Calculated properties

hybrid DFT (HSE06) predicts that neutral antisite Si on the C sublattice (site 3 of 3) in Mo4C3Si (Pmm2, orthorhombic) (cell size N_atoms = 32) has a density of states within about 0.4 eV of the Fermi level of 0.288 states/eV per atom.
DFT (PBEsol) gives Co3Al4 (C2/m, monoclinic) a density of states within about 0.4 eV of the Fermi level of 0.713 states/eV per atom.
r2SCAN+D3(BJ) gives YbPb (P4/mmm, tetragonal) (remark: doubtful) a density of states within about 0.4 eV of the Fermi level of 0.370 states/eV per atom.
HSEsol gives S substituting for N in MAX-phase Zr2InN (sublattice concentration 1/8) a density of states within about 0.4 eV of the Fermi level of 0.334 states/eV per atom.
OFR2 predicts that Y13PbAs7Sb7 (R3, rhombohedral) has a density of states within about 0.4 eV of the Fermi level of 0.221 states/eV per atom.
rVV10 gives P substituting for S (site 3 of 4) in HfZr2TaS8 (C2/m, monoclinic) (sublattice concentration 1/16) a density of states within about 0.4 eV of the Fermi level of 0.347 states/eV per atom.
DFT (PBEsol) predicts that Zr substituting for W (site 1 of 3) in ordered Ta0.5Nb0.5W2Mo (P-4m2, tetragonal) (12.5% Zr-doped) has a density of states within about 0.4 eV of the Fermi level of 0.560 states/eV per atom.
hybrid DFT (HSE06) gives La8Bi2As3PTe2 (C2/m, monoclinic) a density of states within about 0.4 eV of the Fermi level of 0.278 states/eV per atom, a shear modulus (Hill average) of 37.67 GPa, a Young's modulus (Hill average) of 94.40 GPa, an energy of mixing from La4BiAs2Te and La4BiP2Te in the P2/m structure of 0.525 meV/atom, a Poisson's ratio (Hill average) of 0.253 and a longitudinal speed of sound in a polycrystal of 4.139 km/s.
MGGAC gives neutral antisite Cu on the Pd sublattice in Pd4Cu5 (Immm, orthorhombic) (cell size N_atoms = 27) a density of states within about 0.4 eV of the Fermi level of 0.422 states/eV per atom.
DFT (r2SCAN) gives Y21Se12Cl2 (P1, triclinic) (pair in the close arrangement) a density of states within about 0.4 eV of the Fermi level of 0.667 states/eV per atom and an interaction energy of the pair (negative for attraction) of 0.066 eV.
hybrid DFT (HSE06) gives La substituting for Sr in Sr2AuZn4Ge3 (C222, orthorhombic) (sublattice concentration 1/6) a density of states within about 0.4 eV of the Fermi level of 0.247 states/eV per atom.
MS0 predicts that LaIr4Zn8 (C2/m, monoclinic) has a density of states within about 0.4 eV of the Fermi level of 0.412 states/eV per atom.
BEEF-vdW gives TaIrRhZn (I-4m2, tetragonal) a density of states within about 0.4 eV of the Fermi level of 0.304 states/eV per atom.
DFT (r2SCAN) gives a neutral V-on-Pd antisite (site 3 of 4) in YV2Pd9 (P4/mmm) (24-atom cell) a density of states within about 0.4 eV of the Fermi level of 0.677 states/eV per atom, a spin polarisation near the Fermi level of 54.46 %, a net spin moment of the cell of 9.147 μB and a largest spin moment on one atom of 1.988 μB.
TM predicts that TaNbRu4Co2 (Pmm2) has a density of states within about 0.4 eV of the Fermi level of 1.093 states/eV per atom.
DFT (LDA) gives a neutral N interstitial in ordered Ba0.5Sr0.5 (P63/mmc, hexagonal) (cell size N_atoms = 36) a density of states within about 0.4 eV of the Fermi level of 1.247 states/eV per atom.